{"formula": "Ca2B2O5", "sg": "P21/c", "case": "at 600 K", "xc": "r²SCAN", "50% thermal conductivity accumulation frequency [1/cm]": 71, "90% thermal conductivity accumulation frequency [1/cm]": 215}